Simulation summary

r2SCAN gives Zr$_{2}$PtGa$_{8}$ (space group P4/mmm) a calculated energy band gap of 0.00 eV.
r2SCAN gives Ta$_{5}$Cu (space group C2/m) a V/N of 17.1 Å³/atom.
r2SCAN predicts that the 99Ru Mössbauer spectrum of Sc$_{6}$Ru$_{5}$Cu (space group Immm) has an average isomer shift relative to Ru metal of -0.10 mm/s.
r2SCAN predicts that AlTa$_{4}$S$_{8}$ (space group F$\bar{4}$3m) has a g(E$_{F}$) of 0.43 per eV per atom.
r2SCAN+rVV10 gives GeTaSe4 (space group C2/m) a g(E$_{F}$) of 0.34 per eV per atom.
r2SCAN predicts that LuMg3Rh4 (space group R-3m) has a reflectance (λ = 450 nm) of 50 %, a reflectance (λ = 550 nm) of 53 %, a reflectance (λ = 633 nm) of 56 % and a reflectance (λ = 650 nm) of 59 %.
r2SCAN gives Hf$_{3}$Zr$_{3}$ZnBi$_{2}$ (space group P$\bar{6}$2m) an ε$_{2}$ at 0.5 eV excluding the intraband (Drude) term of 31, an ε$_{2}$ at 0.75 eV excluding the intraband (Drude) term of 27, an ε$_{2}$ at 1 eV excluding the intraband (Drude) term of 28, an ε$_{2}$ at 1.25 eV excluding the intraband (Drude) term of 25, an ε$_{2}$ at 1.5 eV excluding the intraband (Drude) term of 23 and an ε$_{2}$ at 2 eV excluding the intraband (Drude) term of 19.
r2SCAN+rVV10 predicts that LiSrSeBr (space group R$\bar{3}$m) has a splitting of the top two valence bands of 0.00 eV.
r2SCAN+rVV10 gives Ba3BiSb (space group P21/c) a 5s-projected electron count per Sb site in the occupied bands of 1.8, a VBM-referenced center of mass of the occupied Sb 5s partial DOS of -7.78 eV, a 5p-projected electron count per Sb site in the occupied bands of 5.0 and a VBM-referenced center of mass of the occupied Sb 5p partial DOS of -0.99 eV.
r2SCAN with spin–orbit coupling predicts that LaBN$_{2}$ (space group P$\bar{1}$) has a valence-band spin splitting Δ$_{v}$ of 0.00 meV, a spin-splitting parameter α of the valence band of 0.00 eV Å, a spin splitting of the conduction band of 0.00 meV and a spin-splitting coefficient α$_{CB}$ of 0.00 eV Å.
r2SCAN gives Mg$_{5}$Ag$_{4}$Sn (space group P4/mmm) a resistivity–mean free path product along the worst axis of 15.7 ×10⁻¹⁶ Ω m².
r2SCAN predicts that BaRhGa$_{4}$ (space group Pmma) has an ε$_{1}$ at 633 nm of 1.2 and an Im(ε) at 633 nm of 19.
r2SCAN gives Ta2VRu (space group Fm-3m) a 5d-projected electron count per Ta site in the occupied bands of 3.9, an E$_{F}$-referenced center of mass of the occupied Ta 5d partial DOS of -2.51 eV, a 3d-projected electron count per V site in the occupied bands of 4.0, an E$_{F}$-referenced center of mass of the occupied V 3d partial DOS of -1.37 eV, a 4d-projected electron count per Ru site in the occupied bands of 7.2 and an E$_{F}$-referenced center of mass of the occupied Ru 4d partial DOS of -3.29 eV.
r2SCAN predicts that Li$_{2}$ZnSiSe$_{4}$ (space group Pc) has an effective mass of holes in the b direction of 0.74 m0, an effective mass of holes at 13° to the ab-plane normal of 1.4 m0 and a hole effective mass m$_{h}$* at 13° from [100] of 2.3 m0.
r2SCAN+rVV10 shifted to the HSE06 gap predicts that Rb$_{2}$Cd$_{3}$Br$_{8}$ (space group C2/m) has a direct-transition absorption onset at α = 1 × 10⁴ cm⁻¹ of 4.38 eV, a calculated optical absorption onset relative to E$_{g}$ of 0.23 eV, a direct-transition absorption onset at α = 10 × 10⁴ cm⁻¹ of 5.11 eV, a direct contribution to the absorption coefficient at 589 nm of 0.00 per μm and a photovoltaic efficiency limit of a 0.5 μm film from direct optical transitions of 0.0 %.
r2SCAN+rVV10 gives Y$_{6}$MnBr$_{10}$ (space group P$\bar{1}$) an n-type DOS effective mass of 6.7 m0, an electron effective density of states (Nc) at 300 K of 4.4e+20 cm^-3, an E(next same-spin CB) − E(lowest CB) of 0.57 eV, an effective hole mass of 2.2 m0, a hole DOS effective mass of 2.4 m0 and an effective density of states at the valence band edge at 300 K of 9.4e+19 cm^-3.
r2SCAN+rVV10 gives BaGaBi2 (space group P4/mmm) a resistivity–mean free path product along the worst axis of 37.4 ×10⁻¹⁶ Ω m².
r2SCAN predicts that Mg2AuZn (space group Fm-3m) has a distance between the nearest magnesium and gold atoms of 2.82 angstrom and a distance between the nearest magnesium and zinc atoms of 2.82 angstrom.
r2SCAN gives the 99Ru Mössbauer spectrum of Ca$_{4}$RuZn (space group C2/c) a δ(Ru) relative to metallic Ru of -0.05 mm/s, a ruthenium nuclear quadrupole coupling e²Qq of -0.77 mm/s, a zz component of the Ru electric-field-gradient tensor in its principal axis system of -10.0 ×10²¹ V/m² and a Ru-site field-gradient asymmetry parameter of 0.13.
r2SCAN gives Sc$_{8}$InGa$_{2}$ (space group Immm) a resistivity–mean free path product along the worst axis of 104 ×10⁻¹⁶ Ω m².
r2SCAN predicts that KBaGdWO$_{6}$ (space group F$\bar{4}$3m) has a V/N of 14.8 Å³/atom.
r2SCAN gives Pd2CuAu (space group R-3m) a bare conduction-electron plasma energy E$_{p}$ of 6.20 eV, an unscreened plasma energy (minimum over polarisation directions) of 5.89 eV, a localized surface plasmon resonance quality factor −ε$_{1}$/ε$_{2}$ at 633 nm of 0.59, a solar absorptance of an opaque sample of 32 %, a light transmittance τ$_{v}$ of a 10 nm layer of 26 % and a hyperbolic bandwidth of 0.00 eV.
r2SCAN predicts that La4Ag2In5 (space group P2/m) has a lanthanum 5d density of states at the Fermi energy per eV per lanthanum atom of 1.16, a lanthanum 4f density of states at the Fermi energy per eV per lanthanum atom of 0.12, a silver 4d density of states at the Fermi energy per eV per silver atom of 0.047, an indium 5s density of states at the Fermi energy per eV per indium atom of 0.043 and an indium 5p density of states at the Fermi energy per eV per indium atom of 0.51.
r2SCAN gives CaY$_{5}$Mg$_{6}$ (space group Immm) a bulk modulus B of 41 GPa.